Computed values

HSE06 run on CdGe₂O₅ (#15) finished: frequency of the lowest Γ-point optical mode (negative values denote imaginary frequencies) = 20.81 1/cm
PBEsol run on sphalerite ZnSe, +3.38% shear strain between [110] and [001] finished: frequency of the lowest Γ-point optical mode (negative values denote imaginary frequencies) = 206.5 1/cm, Tr(κL)/3 at room temperature = 18.96 W/(m K), orientation-averaged phonon thermal conductivity at room temperature for isotopically pure material = 19.94 W/(m K) [experiment: unstrained ZnSe (cubic, F-43m): thermal conductivity 18 W/(m K) (single crystal)]
PBEsol run on ScInZr₂B₄ (#65) finished: frequency of the lowest Γ-point optical mode (negative values denote imaginary frequencies) = 10.17 1/cm
PET-MAD-S 1.6 (machine-learned potential) run on LaTaO4 (Cmc21), +3% biaxial strain in the (100) plane finished: frequency of the lowest Γ-point optical mode (negative values denote imaginary frequencies) = 65.52 1/cm
PBEsol run on MgRh₅ (#189), +1% biaxial strain in the (0001) plane finished: frequency of the lowest Γ-point optical mode (negative values denote imaginary frequencies) = 133.3 1/cm
PBEsol run on Ta₂PtAl₃ (#166) finished: frequency of the lowest Γ-point optical mode (negative values denote imaginary frequencies) = 89.43 1/cm
r²SCAN run on In3PAsSb (Imm2) finished: frequency of the lowest Γ-point optical mode (negative values denote imaginary frequencies) = 44.15 1/cm, Tr(κL)/3 at room temperature = 12.91 W/(m K), orientation-averaged phonon thermal conductivity at room temperature for isotopically pure material = 12.96 W/(m K)
HSE12s run on LaAg₂GaS₄ (#82) finished: frequency of the lowest Γ-point optical mode (negative values denote imaginary frequencies) = 35.49 1/cm
r2SCAN+rVV10 run on rhombohedral graphite (C) (R-3m), -2.4% biaxial strain in the (0001) plane finished: frequency of the lowest Γ-point optical mode (negative values denote imaginary frequencies) = 871.2 1/cm
PET-OMAD-S (machine-learned potential) run on Ga3AlP2Sb2 (R3m), -2.4% uniaxial strain along [11-20] finished: frequency of the lowest Γ-point optical mode (negative values denote imaginary frequencies) = 36.97 1/cm
r²SCAN run on Pb₃Ga₃Ge₂SbO₁₄ (#150) finished: frequency of the lowest Γ-point optical mode (negative values denote imaginary frequencies) = 11.72 1/cm
r²SCAN run on PtCu3 (Pm-3m), +1% uniaxial strain along [110] finished: frequency of the lowest Γ-point optical mode (negative values denote imaginary frequencies) = 135.9 1/cm
PBEsol run on MgLaPd2Ge (I-4m2) finished: frequency of the lowest Γ-point optical mode (negative values denote imaginary frequencies) = 71.92 1/cm, phonon contribution to the basal-plane electrical resistivity at room temperature = 49.06 μΩ cm, c-axis electron-phonon resistivity at room temperature = 119.8 μΩ cm, electron-phonon coupling constant λ = 1.087, mean free path le of conduction electrons at room temperature = 2.329 nm
vdW-DF-cx run on LaCl₂I (#166) finished: frequency of the lowest Γ-point optical mode (negative values denote imaginary frequencies) = 39.89 1/cm
PBEsol run on GaAsS₄ (#82) finished: frequency of the lowest Γ-point optical mode (negative values denote imaginary frequencies) = 79.30 1/cm, direction-averaged optical dielectric constant = 6.440, long-wavelength refractive index n∞ averaged over polarisation directions = 2.538, birefringence n∥ − n⊥ relative to the optic axis = 0.088
MACE-MPA-0 (machine-learned potential) run on RuRh₂ (#71) finished: frequency of the lowest Γ-point optical mode (negative values denote imaginary frequencies) = 132.0 1/cm